DFT results

| Compound | System | Functional | Remark | Result |
|---|---|---|---|---|
| C2H5 adsorbed on the (0001) surface of Ru precovered with 3.1 Me-amd per nm² | 1.59 nm² cell, Me-amd: N,N'-dimethylacetamidinate | rev-vdW-DF2 | this method missed its lab check on clean surfaces | ΔE_form (ref. CH4(g) and H2(g)) 1.45 eV |
| NiCp adsorbed on Ni/Si-terminated NiSi(111) precovered with 10.4 O per nm² | 1.16 nm² cell | RPBE//rev-vdW-DF2 | the same calculation in rev-vdW-DF2 missed its lab check on clean surfaces; the layer has a lower arrangement that the search missed; the search may have missed a lower arrangement of the layer; may include a further rebuilding of the surface | formation energy E_f with respect to solid nickel and gaseous CH4 and H2 6.58 eV; E_ads − E_ads(clean surface), positive if weaker 1.22 eV |
| CCCHO adsorbed on Rh(100) | - | RPBE//rev-vdW-DF2 | the same calculation in rev-vdW-DF2 missed its lab check | energy of formation from CH4(g), H2O(g) and H2(g) 4.96 eV |
| C at an interstitial site near the interface of nitrided SiO2 on 4H-SiC(11-20) | 0.9 Å into the 4H-SiC from interface 2, bonded to 1 C + 2 Si at charge +2, bonded to 4 Si at charge -2, Fermi level at the VBM of 4H-SiC, against graphite | HSE06 hybrid DFT | one site in one model; the defect moves or rebonds away from this site; not checked against measurements | formation energy, charge state +1 3.72 eV; formation energy, charge state 0 4.86 eV |
| gallium on the silicon site near the interface of Si3N4 on polar-face Al0.25Ga0.75N | 2.8 Å into the amorphous Si3N4 from interface 2, the N face, (000-1), of Al0.25Ga0.75N against Si3N4, at a site bonded to 4 N, Fermi level at the VBM of Al0.25Ga0.75N, against α-Ga and Si | HSE06 hybrid DFT | one site in one model; not converged with the cell's size; a hybrid's energy for a metal is a doubtful reference; not checked against measurements | formation energy, charge state +1 -1.35 eV; formation energy, charge state 0 0.84 eV; formation energy, charge state -1 2.33 eV; formation energy, charge state -3 11.67 eV |
| C2H5 adsorbed on Mo(110) precovered with 5.3 I per nm² | 1.12 nm² cell | optB88-vdW//rev-vdW-DF2 | the same calculation in rev-vdW-DF2 missed its lab check on clean surfaces | ΔE_form (ref. CH4(g) and H2(g)) 1.31 eV; E_ads − E_ads(clean surface), positive if weaker 0.82 eV |
| CH2CN adsorbed on the mixed aluminum/cobalt-terminated (110) face of CoAl already carrying 14.3 aluminum adatoms per square nanometer | 0.91 nm² cell | RPBE//rev-vdW-DF2 | the same calculation in rev-vdW-DF2 missed its lab check on clean surfaces | energy of formation from CH4(g), NH3(g) and H2(g) 2.67 eV; E_ads − E_ads(clean surface), positive if weaker -0.72 eV |
| interstitial H near the interface of amorphous HfO2 on monolayer WSe2 | 0.3 Å into the monolayer WSe2 from interface 1, bonded to 1 O at charge +1, bonded to 1 Hf at charge -1, Fermi level at the VBM of monolayer WSe2, against H2 molecules | HSE06+D3(BJ) | one site in one model; not checked against measurements | formation energy, charge state +1 -1.45 eV; formation energy, charge state -1 1.73 eV |
| In on Hf's site near the interface of amorphous HfO2 on amorphous In2O3 | 1.3 Å into the amorphous HfO2 from interface 1, at a site bonded to 6 O, Fermi level at the VBM of amorphous In2O3, against tetragonal In and hcp Hf | r2SCAN meta-GGA | one site in one model; not converged with the cell's size; not checked against measurements | formation energy, charge state +1 6.62 eV; formation energy, charge state 0 7.62 eV; formation energy, charge state -1 8.03 eV |
| SiCl adsorbed on Ni-terminated δ-Ni2Si(100) (axes b < a < c) precovered with 3.8 SiCl per nm² | 1.05 nm² cell | optB88-vdW//rev-vdW-DF2 | the same calculation in rev-vdW-DF2 missed its lab check on clean surfaces | energy of formation from SiH4(g), HCl(g) and H2(g) -1.85 eV; E_ads − E_ads(clean surface), positive if weaker -0.18 eV |
| SiHCl2 adsorbed on Si-terminated NiSi2(111) precovered with 1.7 PF3 per nm² | 1.15 nm² cell | r2SCAN+rVV10//rev-vdW-DF2 | the same calculation in rev-vdW-DF2 missed its lab check on clean surfaces; an adsorbed state may be short-lived | energy of formation from HCl(g), SiH4(g) and H2(g) -2.69 eV; E_ads − E_ads(clean surface), positive if weaker -0.11 eV |
| O on N's site near the interface of Al2O3 on GaN(0001) | 1.1 Å into the GaN from interface 2, the N face, (000-1), of GaN against Al2O3, at a site bonded to 1 Al + 3 Ga, Fermi level at the VBM of GaN, against O2 molecules and N2 molecules | HSE06 hybrid DFT | one site in one model; not checked against measurements | formation energy, charge state +1 -4.73 eV; formation energy, charge state -1 3.16 eV |